Computed values

HSE06 hybrid DFT gives the (100) surface plane of FeCuAl [P4/nmm] (4.4 Å thick film) (remark: doubtful: it includes the strain energy of another functional's geometry) a surface energy of 1.80 J/m^2. PET-OMat-S (machine-learned potential) gives a neutral Au-on-Ni antisite defect (Au_{Ni}) in ScNi2Au [P4/mmm] (32-atom cell, chemical potentials of the pure elements) an E_form of 0.23 eV. BEEF-vdW gives the (101) surface plane of Zr5AlPb2 [I4/mcm] (12.3 Å thick film) a DOS near E_F (about ±0.2 eV) of 1.079 states/eV per atom. HSEsol+SOC predicts that a (100) thin film of Hf5In2 (approximately 13 Å thick, {211} in cubic notation, with scandium replacing the outermost hafnium) has a DOS near E_F (about ±0.2 eV) of 0.736 states/eV per atom. r²SCAN+SOC gives Ca3Zn8In3 [C2/m] a DOS near E_F (about ±0.4 eV) of 0.352 states/eV per atom. DFT-LDA gives a freestanding sheet of Sb6S2Se2Te5 [C2/m] (thickness of 2 layers) a VBM depth below vacuum of 5.22 eV. DFT-LDA predicts that a (100) thin film of Zr2Sn (~8 Å thick) has a DOS near E_F (about ±0.2 eV) of 1.323 states/eV per atom. DFT (PBEsol) predicts that a Ti atom occupying a Sn lattice site (Ti_{Sn}) in Sr2SnO4 (strontium orthostannate) [Cmce] (substitution level 1/4) has a ΔE_sub of -4.60 eV.